Simulation summary

[r2SCAN] ordered Ge0.5Si0.5O2 (P3121, No. 152), for T = 600 K: median free path (heat carriers) = 18 nm, median speed (heat carriers) = 3.3 km/s, median lifetime (heat carriers) = 5.2 ps
[r2SCAN] Sr3ZnON2 (P4/mmm), at 300 K: median free path (heat carriers) = 24 nm, median speed (heat carriers) = 2.6 km/s, median lifetime (heat carriers) = 8.9 ps
[r²SCAN+U] NiPdV2O8 (P-3m1, No. 164), for T = 300 K: median free path (heat carriers) = 38 nm, median speed (heat carriers) = 3.0 km/s, median lifetime (heat carriers) = 10 ps
[r2SCAN] SrSbAsO6 (P312), at 300 K: median free path (heat carriers) = 34 nm, median speed (heat carriers) = 3.1 km/s, median lifetime (heat carriers) = 12 ps
[r²SCAN+rVV10] Zn2In2S5 (R3m, No. 160), for T = 300 K: median free path (heat carriers) = 27 nm, median speed (heat carriers) = 2.1 km/s, median lifetime (heat carriers) = 13 ps
[r2SCAN] Ni3Ti-type TiPd3, for T = 600 K: median free path (heat carriers) = 5.7 nm, median speed (heat carriers) = 2.4 km/s, median lifetime (heat carriers) = 2.2 ps
[r²SCAN+rVV10] GaTe (R-3m, No. 166), for T = 600 K: median free path (heat carriers) = 40 nm, median speed (heat carriers) = 1.8 km/s, median lifetime (heat carriers) = 20 ps
[r²SCAN+U] spinel ZnMn2O4, for T = 600 K: median free path (heat carriers) = 46 nm, median speed (heat carriers) = 3.3 km/s, median lifetime (heat carriers) = 10 ps
[r²SCAN+rVV10] Y2ZnSe4 (Fd-3m, No. 227), for T = 600 K: median free path (heat carriers) = 34 nm, median speed (heat carriers) = 2.1 km/s, median lifetime (heat carriers) = 15 ps
[r2SCAN] ZnBe3Se4 (P-43m, No. 215), for T = 600 K: median free path (heat carriers) = 66 nm, median speed (heat carriers) = 2.7 km/s, median lifetime (heat carriers) = 19 ps
[r²SCAN+U] Ba3Fe2WO9 (P-3m1, No. 164), for T = 600 K: median free path (heat carriers) = 9.3 nm, median speed (heat carriers) = 2.8 km/s, median lifetime (heat carriers) = 3.0 ps
[r2SCAN] Cu2SiS3 (Fdd2, No. 43), for T = 300 K: median free path (heat carriers) = 130 nm, median speed (heat carriers) = 2.8 km/s, median lifetime (heat carriers) = 44 ps
[r²SCAN+rVV10] SiTe (Cmc21, No. 36), for T = 600 K: median free path (heat carriers) = 12 nm, median speed (heat carriers) = 2.1 km/s, median lifetime (heat carriers) = 6.8 ps
[r²SCAN+rVV10] AgInGeSe4 (I-4), at 600 K: median free path (heat carriers) = 38 nm, median speed (heat carriers) = 1.8 km/s, median lifetime (heat carriers) = 21 ps
[r2SCAN] layered perovskite La2Ti2O7 (P21, No. 4), for T = 300 K: median free path (heat carriers) = 8.5 nm, median speed (heat carriers) = 2.6 km/s, median lifetime (heat carriers) = 3.3 ps
[r2SCAN] IrGe4 (P3121, No. 152), for T = 300 K: median free path (heat carriers) = 80 nm, median speed (heat carriers) = 2.5 km/s, median lifetime (heat carriers) = 24 ps